DFT results

Compound	Space group	System	Method	Result
hexagonal La2O3	P-3m1	interstitial C	DFT (r2SCAN)	Q_Bader(C), q = +4 2.28 e; Q_Bader(C), q = 0 -0.06 e; Q_Bader(C), q = -1 -0.53 e; Q_Bader(C), q = -2 -0.85 e
rutile SnO2	P42/mnm	interstitial C	DFT (r2SCAN)	Q_Bader(C), q = +4 2.31 e; Q_Bader(C), q = +2 1.24 e
argutite (GeO₂)	-	carbon replacing oxygen (C_O)	DFT (r2SCAN)	Q_Bader(C), q = 0 -0.90 e; Q_Bader(C), q = -1 -1.24 e
zinc-blende GeSi	F-43m	interstitial C	DFT (r2SCAN)	Q_Bader(C), q = +1 -2.03 e; Q_Bader(C), q = 0 -2.37 e; Q_Bader(C), q = -1 -2.36 e